antipolar Pbca-ZrO<sub>2</sub> with 6.25% of the host cations replaced by beryllium and 3.12% of the oxygen sites left vacant to compensate, stress-free, one quasi-random Zr30Be2O62 cell | r2SCAN+rVV10 | mean Bader charge of Be: 1.76 e | mean Bader charge of Zr: 2.68 e | mean Bader charge of O: -1.35 e